Calculated properties

isolated Al(ads) at step B (triangular microfacet) of Mg(0001); transition-state theory on PBEsol with r²SCAN+rVV10's prefactor (remark: the same calculation in r2SCAN+rVV10 missed its lab check on barriers; the adatom is metastable, as it's lower once it enters or rearranges the surface; only a scale, as the barrier is under 3 kT); terrace diffusion hop rate per path at 25 °C: 9.1e+11 s⁻¹; terrace diffusion hop rate per path at 100 °C: 1.1e+12 s⁻¹; terrace diffusion hop rate per path at 250 °C: 1.3e+12 s⁻¹; terrace diffusion hop rate per path at 400 °C: 1.4e+12 s⁻¹
low quartz (silica), Re_{Si} center, charge 0, spin 1/2, about C2 symmetry, nucleus: Si with 4 O at 1.61 to 1.62 Å, 3.11 Å from the atom with the most spin, mean of 2 alike; DD-PBE0 on HSE06 geometries (remark: the isotropic part lacks core polarization); ²⁹Si isotropic hyperfine coupling constant: -19.0 MHz; ²⁹Si anisotropic HFCC A_aniso (A∥ = A_iso + 2A_aniso): -1.71 MHz